When W2Mo2S7Se (space group P3m1) (-0.75% biaxial strain in the (0001) plane) is calculated with HSE06+D3(BJ), the theoretical band gap is 1.10 eV.